With BEEF-vdW, we obtain for the Va_{Sb}× defect (site 1 of 3) in Al₃GaIn₂Sb₆ (P1, triclinic) (36-atom cell, from the pure elements) (remark: doubtful: it includes the strain energy of another functional's geometry) a defect formation energy of 2.05 eV.
With r2SCAN, we obtain for the Mn_{Li}× defect (site 2 of 2) in MnAgLi₂Cl₆ (P1, triclinic) (30-atom cell, from the pure elements) a defect formation energy of 0.01 eV.
With r2SCAN+rVV10, we obtain for the Hᵢ× defect in ordered CaSe₀.₈Te₀.₂ (I4/m, tetragonal) (30-atom cell, from the pure elements) a defect formation energy of 1.91 eV.
With r2SCAN, we obtain for the Oᵢ× defect in Ta₂ZrK₃O₉ (P-3m1, trigonal) (45-atom cell, from the pure elements) a defect formation energy of 1.42 eV.
With LAK, we obtain for the Caᵢ× defect in Al₂LaCaSi₂ (P-3m1, trigonal) (24-atom cell, from the pure elements) (remark: doubtful: it includes the strain energy of another functional's geometry) a defect formation energy of 2.72 eV.
Calculations on the Pᵢ× defect in La₄SbP₂Se (P2/m, monoclinic) (32-atom cell, from the pure elements) with HSE06 (remark: doubtful: it includes the strain energy of another functional's geometry) yield a defect formation energy of 1.62 eV.
With PET-OMat-S (machine-learned potential), we obtain for the Va_{Ga}× defect in Ga₃Pd₂Sr (P6/mmm, hexagonal) (36-atom cell, from the pure elements) a defect formation energy of 0.99 eV.
Calculations on the Va_{La}× defect (site 2 of 2) in CuLa₆Se₅ (C2/m, monoclinic) (36-atom cell, from the pure elements) with r2SCAN yield a defect formation energy of 2.72 eV.
With PBEsol, we obtain for the Irᵢ× defect in Ir₂SrSi₂ (I4/mmm, tetragonal) (25-atom cell, from the pure elements) a defect formation energy of 2.64 eV.
Calculations on the Oᵢ× defect in NiBa₄ (Fdd2, orthorhombic) (30-atom cell, Ni-rich) with HSE06 (remark: doubtful: it includes the strain energy of another functional's geometry) yield a defect formation energy of -3.97 eV.
Calculations on a neutral I vacancy (site 3 of 3) in TlIn4I5 (R-3m) (30-atom cell, from the pure elements) with HSE06 (remark: doubtful: it includes the strain energy of another functional's geometry) yield a defect formation energy of 2.79 eV.
Calculations on the Va_{Sr}× defect (site 2 of 2) in Al₂TiSr₃O₉ (P-3m1, trigonal) (45-atom cell, from the pure elements) with PBEsol yield a defect formation energy of 9.40 eV.
With r2SCAN, we obtain for the Va_{Se}× defect (next to 2 Mg, 3 Na and 1 Zr) in ZrMgNa₂Se₄ (P2/m, monoclinic) (32-atom cell, from the pure elements) a defect formation energy of 3.37 eV.
With SevenNet-l3i5 (machine-learned potential), we obtain for the Va_{Ga}× defect (site 3 of 6) in Ga₆P₃As₂Sb (Pm, monoclinic) (24-atom cell, from the pure elements) a defect formation energy of 2.16 eV.
Calculations on the Coᵢ× defect in Ga₄CoRuSc₃ (P3, trigonal) (27-atom cell, from the pure elements) with r2SCAN yield a defect formation energy of 1.93 eV.
Calculations on the Va_{Nb}× defect (site 3 of 3) in VNb₃N₄ (P3m1, trigonal) (32-atom cell, from the pure elements) with r2SCAN yield a defect formation energy of 3.10 eV.
With vdW-DF2, we obtain for the Va_{Cu}× defect (14-fold site) in Cu₄RhMg₅ (P4/mmm, tetragonal) (40-atom cell, from the pure elements) (remark: doubtful: it includes the strain energy of another functional's geometry) a defect formation energy of 0.43 eV.
Calculations on the Va_{Ga}× defect (site 1 of 6) in Ga₃InTeSe₃ (P1, triclinic) (32-atom cell, from the pure elements) with HSE06+D3(BJ) (remark: doubtful: it includes the strain energy of another functional's geometry) yield a defect formation energy of 2.46 eV.
Calculations on the Va_{Na}× defect in Na₂RbCsS₂ (P4mm, tetragonal) (48-atom cell, from the pure elements) with N12 (remark: doubtful: it includes the strain energy of another functional's geometry) yield a defect formation energy of 2.45 eV.
Calculations on neutral antisite K on the Rb sublattice in rhombohedral Rb2KAg3Sb2 (R-3m, No. 166) (32-atom cell, μi = μi(pure element)) with PET-OMat-S (machine-learned potential) yield a defect formation energy of -0.08 eV.
With OFR2, we obtain for the Va_{Pd}× defect in PdRu₃Sc₄ (P4/mmm, tetragonal) (32-atom cell, from the pure elements) (remark: doubtful: it includes the strain energy of another functional's geometry) a defect formation energy of 2.33 eV.
With SevenNet-0 (machine-learned potential), we obtain for the Va_{H}× defect in Ca₅Ge₃H (I4/mcm, tetragonal) (36-atom cell, from the pure elements) a defect formation energy of 0.86 eV.
With HSE06, we obtain for the Auᵢ× defect in BiAu₅Mg (P4/mmm, tetragonal) (28-atom cell, from the pure elements) (remark: doubtful: it includes the strain energy of another functional's geometry) a defect formation energy of -0.45 eV.
Calculations on the Hg_{Al}× defect in AlHg₂KS₄ (I222, orthorhombic) (32-atom cell, from the pure elements) with PBEsol+D3(BJ) (remark: doubtful: it includes the strain energy of another functional's geometry) yield a defect formation energy of 3.54 eV.
With r2SCAN+D3(BJ), we obtain for the Y_{In}× defect (site 3 of 3) in In₃Sc₂Y₃N₈ (Cm, monoclinic) (32-atom cell, from the pure elements) a defect formation energy of -3.92 eV.
With HSE06, we obtain for the Va_{As}× defect (site 4 of 4) in Ga₇P₃As₄ (Imm2, orthorhombic) (28-atom cell, from the pure elements) (remark: doubtful: it includes the strain energy of another functional's geometry) a defect formation energy of 3.45 eV.
Calculations on the Va_{O}× defect (site 9 of 12) in PdBaI₄O₁₂ (P1, triclinic) (36-atom cell, from the pure elements) with vdW-DF-cx (remark: doubtful: it includes the strain energy of another functional's geometry) yield a defect formation energy of 0.99 eV.
With r2SCAN+rVV10, we obtain for the Va_{Se}× defect in MoSeTe (P6₃mc, hexagonal) (24-atom cell, from the pure elements) a defect formation energy of 3.48 eV.
With rVV10, we obtain for the Oᵢ× defect in ordered HfSe₁.₅Te₀.₅ (Pm, monoclinic) (24-atom cell, from the pure elements) a defect formation energy of -2.40 eV.
Calculations on a neutral La vacancy in LaRhAsO (P4/nmm) (32-atom cell, from the pure elements) with rMS-RPBEl (remark: doubtful: it includes the strain energy of another functional's geometry) yield a defect formation energy of 5.62 eV.
Calculations on the Va_{Ag}× defect (8-fold site) in Ag₆Pd₇ (R-3m, rhombohedral) (52-atom cell, Pd-rich) with PET-OMat-S (machine-learned potential) yield a defect formation energy of 1.02 eV.
Calculations on the Va_{Sn}× defect (site 1 of 3) in Sn₃In₂S₇ (P2₁/m, monoclinic) (48-atom cell, from the pure elements) with r2SCAN yield a defect formation energy of 1.23 eV.